Simulation summary

Within HSE06, a tantalum atom occupying a nickel lattice site in barium nickel trioxide (BaNiO3) in P63mc (1 in 6) (remark: doubtful: it includes the strain energy of another functional's geometry) is found to have a ΔE_sub of -6.97 eV. Ni substituting for Pd (site 1 of 7) in Mo3Pd13 in Amm2 (1 in 26) was studied in r²SCAN+rVV10, where its ΔE_sub equals 0.38 eV. Cu substituting for Ru in RuO2 in Pa-3 (1 in 8) was studied in PBEsol, where its ΔE_sub equals 1.82 eV. Within WC, a germanium atom occupying a copper lattice site (site 1 of 2) in luzonite Cu3AsS4 (1 in 12) (remark: doubtful: it includes the strain energy of another functional's geometry) is found to have a ΔE_sub of 0.60 eV. Within r2SCAN, a lanthanum atom occupying a strontium lattice site in SrPdIn4 in P21/m (1 in 4) is found to have a ΔE_sub of -0.58 eV. An antimony atom occupying a bismuth lattice site in UBi2O6 in P-3m1 (1 in 8) was studied in PBEsol, where its ΔE_sub equals 0.31 eV. A tantalum atom occupying a titanium lattice site (15-fold site) in Ti2Nb4Co7 in R3m (1 in 8) was studied in PBEsol, where its ΔE_sub equals 0.11 eV. Within WC, a scandium atom occupying an indium lattice site in In2GeSiO7 in Cm (1 in 6) (remark: doubtful: it includes the strain energy of another functional's geometry) is found to have a ΔE_sub of -5.48 eV. Within PBEsol, a gold atom occupying a copper lattice site (4-fold site) in mcbirneyite (copper(II) orthovanadate) (1 in 6) is found to have a ΔE_sub of 1.12 eV. Within HSE06, a cadmium atom occupying an yttrium lattice site (site 2 of 2) in YSi3 in I4/mmm (1 in 8) (remark: doubtful) is found to have a ΔE_sub of 3.44 eV. A cobalt atom occupying an iridium lattice site (4-fold site) in Mg2Ir5GaB2 in P4/mbm (1 in 20) was studied in r2SCAN, where its ΔE_sub equals 0.60 eV. Pt substituting for Ag (site 6 of 6) in Ag2Cu in P3m1 (1 in 24) was studied in r2SCAN, where its ΔE_sub equals -0.47 eV. A hafnium atom occupying a tantalum lattice site in TiTaW in P3m1 (1 in 9) was studied in HSE06, where its ΔE_sub equals 0.67 eV. Within PBEsol, a mercury atom occupying an indium lattice site (site 2 of 3) in Cu4In3Sn in Pmm2 (1 in 12) is found to have a ΔE_sub of 0.34 eV. A phosphorus atom occupying an antimony lattice site (site 2 of 3) in InGa3AsSb3 in Pm (1 in 12) was studied in LDA (remark: doubtful: it includes the strain energy of another functional's geometry), where its ΔE_sub equals -0.61 eV. Within GAM, an aluminum atom occupying a germanium lattice site in CdSnGeO4 in Pmc21 (1 in 4) (remark: doubtful: it includes the strain energy of another functional's geometry) is found to have a ΔE_sub of -2.05 eV.